Simulation summary

According to DFT (LDA), ZrO2 (Pca2₁) (film orientation (111), biaxial strain +1%, domain state: single, tensor axes: 1 = long axis, 3 = P direction from the fluorite reference) (remark: not checked against measurements) has a stiffness tensor element c44 of 85 GPa, a stiffness tensor element c55 of 87 GPa and a stiffness tensor element c66 of 124 GPa.
At the RPBE//rev-vdW-DF2 level, cyclopentadiene on the Mo(111) surface (remark: the same calculation in rev-vdW-DF2 missed its lab check on binding energies) shows a harmonic free energy of adsorption at 10 Pa and 200 °C of 0.31 eV, a harmonic free energy of adsorption at 10 Pa and 300 °C of 0.59 eV and a harmonic free energy of adsorption at 10 Pa and 400 °C of 0.86 eV.
According to transition-state theory on optB88-vdW//r2SCAN+rVV10, the reaction Mo(PhEt)2 → C16H19Mo* + H* (by C-H scission, on the surface's metal atoms; Mo(PhEt)2 = bis(ethylbenzene)molybdenum) at a full inhibitor layer of aniline (bound by aniline → C6H6N* + ½ H2; 4.5 per nm²), less one molecule per cell, on TiN (100), bare (surface cell area 1.78 nm², p = 10 Pa) (remark: not checked against measurements; a structure isn't fully relaxed; assumes that the H is carried off; other bonds change too; with estimated vibrations) has a log10 of the site-normalised net rate (s⁻¹) at 150 °C, parallel reactions not considered of -8.7, a log10 of the site-normalised net rate (s⁻¹) at 250 °C, parallel reactions not considered of -7.4 and a log10 of the site-normalised net rate (s⁻¹) at 350 °C, parallel reactions not considered of -6.5.
At the HSE06 on r2SCAN geometries level, a Ga atom (neighbours O at 1.89, 1.91, 2.03 and 2.06 Å; H at 1.52 Å; nearest metal Ga at 2.84 Å; 1.52 Å from the defect) at an O vacancy holding one H (charge -1; as H on metal; the missing O was bonded to 3 Ga; nearest metals Ga at 1.6 Å, Ga at 1.6 Å, Ga at 2.1 Å, Ga at 3.3 Å and Ga at 3.4 Å) in amorphous-phase Ga2O3 (remark: such values missed their lab check; a learned potential made the glass; metals trap two of the electrons, and in HSE06 such forms are almost never as stable as charge +1) shows a ⁷¹Ga QCC (C_Q) of -37.6 MHz and a quadrupolar asymmetry parameter η_Q of 0.19.
At the HSE06-D3(BJ)//r2SCAN+rVV10 level, the reaction O-H* + HfCp(NMe2)3 → O-Hf(C5H5)(NMe2)2* + HNMe2 (HfCp(NMe2)3 = (cyclopentadienyl)tris(dimethylamido)hafnium) at a full inhibitor layer of butanoic acid (bound by nPrCOOH + OH* → C4H7O2* + H2O; 5.0 per nm²), less one molecule per cell, on amorphous HfO2 with 6.7 OH/nm² (surface cell area 1.19 nm²) (remark: not checked against measurements; a surface atom is drawn up, over an unknown barrier; one patch of a glass that a learned potential made) shows a ΔE_rxn (separated reactants → adsorbed products) of 0.02 eV and an overall reaction energy, separated reactants to separated products of -0.09 eV.
According to hybrid DFT (HSE06), H at an interstitial site in a-InGaZnO4 (model 6 (168 atoms/cell), Fermi level at E_C, reservoir ½H2) (remark: a learned potential made the glass; not checked against measurements) has a formation energy of the energetically most favourable site, charge +1 of -1.02 eV, an energy of formation at the most favourable site (charge -1, only the hydride included at -1) of 0.88 eV and an energy of formation at the most favourable site as a hydroxyl group with two neighbouring trapped electrons (charge -1) of 0.57 eV.
At the HSE06-D3//r2SCAN+rVV10 level, HCl on a free-standing WS2 monolayer (associative (non-dissociative) adsorption at 0.72 nm⁻²) (remark: not checked against measurements) shows an adsorption energy, negative when adsorption is favourable of -0.24 eV.
According to transition-state theory on r2SCAN+rVV10, the reaction MoO2Cl2 → MoO2Cl* + Cl* at a full inhibitor layer of aniline (bound by aniline → aniline*; 0.9 per nm²) on a-Al2O3 with 7.2 F/nm² (surface cell area 1.11 nm², p = 10 Pa) (remark: not checked against measurements; from a constrained structure, not a true saddle; in the adsorbed product the ligand only bridges to the surface; one patch of a glass that a learned potential made; the constraint may raise the top; the slab has a lower form; with estimated vibrations) has a log10 of the reverse rate constant in s⁻¹ at 400 °C of 10.9.
According to rev-vdW-DF2, the reaction cyclo[CCHCHCHCH]* → cyclo[CCCHCHCH]* + H* on Si-terminated NbSi2(10-12) (remark: not checked against measurements; the surface itself rearranges) has a ΔE_r (each adsorbed species calculated separately) of -0.41 eV.
According to binary-encounter-Bethe (BEB) theory on Hartree-Fock orbitals with an ωB97M-V threshold, gaseous HCOOH (name: formic acid) (remark: not checked against measurements) has an electron-impact ionization rate constant (Maxwellian EEDF, T_e = 2 eV) of 4.1e-17 m³/s, an electron-impact ionization rate constant (Maxwellian EEDF, T_e = 3 eV) of 4.4e-16 m³/s, an electron-impact ionization rate constant (Maxwellian EEDF, T_e = 5 eV) of 3.7e-15 m³/s and an electron-impact ionization rate constant (Maxwellian EEDF, T_e = 10 eV) of 2.4e-14 m³/s.
According to hybrid DFT (HSE06), a Si dangling bond (backed by two C and one N) near the interface of nitrided SiO2 on 4H-SiC(11-20) (0.6 Å into the 4H-SiC from interface 1, total charge +1, reaction: Si-H + H in a bond of the channel → bare Si + H2) (remark: one path at one site in one model; the bonds that change differ from those named; this method missed its lab check) has a forward barrier height of 0.82 eV, a reverse reaction barrier of 1.00 eV and a reaction energy of -0.18 eV.
According to ωB97M-V//r2SCAN+rVV10, the reaction Si3H8(g) + H* → Si2H5* + SiH4(g) (exchange with a surface group; the molecule's Si atom gives one of its own H atoms to the leaving group, and takes the surface's) at a surface Ge atom on hydrogen-terminated Ge(111) surface (1.25 nm² supercell) (remark: not checked against measurements) has a binding energy before reaction (negative if bound) of -0.40 eV, a reaction energy ΔE, separated reactants → separated products of -0.58 eV, a reaction energy from separated reactants to adsorbed products, before desorption of -0.80 eV and an energy of desorption of the gaseous product of 0.22 eV.
At the DFT (r2SCAN) level, an antimony atom occupying a gallium lattice site in zincblende gallium arsenide shows a QTAIM charge of the Sb atom with the defect in the +2 charge state of 0.59 e, a QTAIM charge of the Sb atom with the defect in the +1 charge state of 0.58 e and a QTAIM charge of the Sb atom with the defect in the 0 charge state of 0.56 e.
According to DFT (r2SCAN), an O atom (neighbours Zn at 2.02 Å (which has 4 O), In at 2.08 Å (5 O), In at 2.33 Å (4 O), In at 2.36 Å (6 O); 4.62 Å from the defect) at an O vacancy holding one H (charge 0; as H on metal; the missing O was bonded to 3 In and 1 Zn; nearest metals Zn at 1.9 Å, In at 2.5 Å, Zn at 2.6 Å, In at 2.6 Å and In at 2.8 Å) in non-crystalline In–Ga–Zn oxide with [In]:[Ga]:[Zn] = 5:1:6 (remark: not checked against measurements; a learned potential made the glass; the structure isn't a minimum in HSE06; it may ionize in a larger cell; this form is never the stable one in HSE06) has a ¹⁷O isotropic hyperfine coupling constant of -78.0 MHz, a ¹⁷O hyperfine tensor eigenvalue closest to zero of -71.0 MHz, a ¹⁷O hyperfine coupling A_yy (intermediate-magnitude principal value) of -71.0 MHz and an oxygen-17 principal hyperfine parameter A of largest magnitude of -91.0 MHz.
According to optB88-vdW//rev-vdW-DF2, the reaction cyclo[CCH2CH2CHCHCH2CH2CH]* + O* → cyclo[CCCH2CH2CHCHCH2CH2]* + OH* on Ru(0001) (remark: not checked against measurements) has a ΔE_r (each adsorbed species calculated separately) of 0.14 eV.
At the rev-vdW-DF2 level, CH2C(CH)O adsorbed on Pt(111) (remark: this method missed its lab check) shows a ΔE_form with CH4, H2O and H2 gases as the energy reference of 3.43 eV.
At the rev-vdW-DF2 level, the reaction Rh(cod)(Cp)* → Rh(cyclo[CCHCHCHCH])(cod)* + H* on Rh(111) precovered with 5.7 NH per nm² (1.57 nm² cell, cod: 1,5-cyclooctadiene) (remark: this method missed its lab check on clean surfaces' barriers; it binds differently on the clean surface) shows an E_TS(covered) − E_TS(clean), both relative to the gas phase of 0.86 eV.
At the DFT (r2SCAN) level, cubic silicon carbide [F-43m] (shear plane (111), shear direction [-1-12], remaining stresses zero) shows a frequency of the softest non-translational phonon mode in a small supercell under 28% shear strain (negative values denote imaginary modes) of 4.74 THz.
According to ωB97M-V/SMD//B3LYP-D4 with 12 explicit outer waters, aqueous [Ni(CH3S)(H2O)5]⁺ (octahedral, triplet, ligand bound by 1 thiol S; ligand, in any protonation state: methanethiolate) has a summed IAO partial charge of the outer waters of 0.25 e.
According to RPBE on rescaled r2SCAN geometries, a freestanding 1.95 nm thick membrane with (001) surface orientation, made of tetragonal tungsten disilicide [I4/mmm] (15-atomic-layer slab, both surfaces Si-terminated, unrelaxed spacing of 1.29 Å to the subsurface W layer, T = 300 K, transport along [110]) (remark: not checked against measurements) has a ballistic-limit G/W of 6.21 G₀/nm, a ballistic conductance per unit cross-sectional area of 0.244 ×10¹⁵ S/m², an area-normalized ballistic conductance relative to bulk of 1.84 and a ratio of electrical conductivity to that of the bulk for a common constant relaxation time of 1.35.
At the CCSD(T)//PBE0-D3(BJ) level, the gas-phase reaction ZrCl(OiPr)3 → ZrCl(OiPr)2 + OiPr (remark: not checked against measurements) shows a bond dissociation enthalpy at 298 K of 493.4 kJ mol⁻¹.
According to RPBE//rev-vdW-DF2, the elementary step CH3CH(CH3)NCHCHNC(CH3)CH3* → CH3CH(CH3)NCHCHNC(CH2)CH3* + H* at the Al/Ni-terminated (110) surface of NiAl (remark: not checked against measurements) has a ΔE_r (each adsorbed species calculated separately) of 0.61 eV.
At the rev-vdW-DF2 level, Si on W's site in free-standing monolayer WSi2N4 (remark: such values missed their lab check) shows a (−/2−) defect level above the top of the valence band of 1.72 eV, a (−/2−) defect level below the bottom of the conduction band of 0.36 eV and a (-1/-2) charge transition level relative to the vacuum level of -3.62 eV.
At the r2SCAN on HSE06 geometries level, an oxygen vacancy defect in hexagonal lanthanum oxide (charge +1, spin 1/2, on the O site with 6 La at a mean 2.73 Å, about D3d symmetry, nucleus: O with 4 La at 2.30 to 2.45 Å, 2.3 Å from the atom with the most spin, mean of 6 alike) shows an e²qQ/h for ¹⁷O of -0.45 MHz and a N↑ − N↓ in the atom's Voronoi cell of 0.005 electrons.
According to HSE06-D3(BJ)//r2SCAN+rVV10 with a CCSD(T) cluster correction, the etch step (*O)3SiF + CH3F(g) → (*O)2SiF2 + *OCH3 (CH3F breaking the Si-O back bond) on amorphous SiO2 with a surface OH density of 4.1 nm⁻² (reacting Si: initial d(Si-F) = 1.58 Å, d(Si-O) = 1.60, 1.61, 1.63 Å, 1.63 Å bond broken, 1.45 nm² supercell) (remark: not checked against measurements; one patch of a glass that a learned potential made; one site of one small amorphous model; the reference surface relaxed to a lower form; the surface is metastable, as it has a lower form) has a binding energy of the reactant to the surface (negative if bound) of -0.37 eV and a reaction energy ΔE_r (product relative to isolated reactants) of -1.46 eV.
At the ωB97X-D3(BJ) level, gaseous SnF4(OMe2)⁺ (doublet, in loosely held pieces, cation of: (dimethyl ether)tetrafluorotin) shows a minimum internuclear distance r_min(Sn–F) of 1.864 Å and an interatomic distance d(Sn-O) of 4.381 Å.
At the B2GP-PLYP-D3(BJ)//ωB97X-D3(BJ) level, gaseous GeCl3(dmp) (name: trichloro(3-dimethylaminopropyl)germane) (remark: not checked against measurements) shows a vertical IE of 8.93 eV, an adiabatic ionisation potential (AIP) of 7.83 eV, an EA_adiab of 1.20 eV and a VDE of the anion of 2.81 eV.
According to RPBE, the (11-25) twin grain boundary in WC-structure MoP (remark: not checked against measurements; may not be converged) has a separation work of 2.22 J/m2.
At the ωB97M-V/SMD//B3LYP-D4 level, aqueous-phase Si–O bond scission via O-attack of NH2OH on the SiO2 model cluster Si(OSiH3)2(OH)-OSiH3 (3 added explicit waters, c(etchant) = 1 mol/L, along the associative path) (remark: this method missed its lab check; the change with temperature is unreliable) shows an effective activation Gibbs energy at 80 °C (maximum rise above the lowest preceding minimum, reactants included) of 100.9 kJ mol⁻¹ and a log10 of the Eyring rate constant per bond (s⁻¹) at 80 °C and 1 M etchant of -2.1.
At the hybrid DFT (HSE06) level, Hf0.5Zr0.5O2 with the monoclinic P21/c structure, Er acceptors on 18.8% of the cation sublattice, O-site vacancies (4.69%) providing charge compensation (zero pressure, one Hf13Zr13Er6O61 SQS) (remark: not checked against measurements) shows a mean optical dielectric constant of 4.20.
According to rev-vdW-DF2, Zn in place of one Sc atom 4.9 Å below the Al/Sc-terminated Al3Sc(111) surface (remark: this method missed its lab check on pure metals) has a ΔE_sub (Zn from Zn(s), Sc to Sc(s)) of 2.79 eV.
According to PBEsol on HSE06 geometries, C on N's site next to interstitial O in β-Si3N4 [P63/m] (charge +2, spin 1/2, on the N site with 3 Si at a mean 1.73 Å, about C1 symmetry, nucleus: Si with 4 N at 1.70 to 1.92 Å, 2.75 Å from the atom with the most spin) (remark: the isotropic part lacks core polarization) has a ²⁹Si isotropic hyperfine coupling constant of -65.6 MHz and an anisotropic ²⁹Si hyperfine constant b (A∥ = a + 2b) of -3.48 MHz.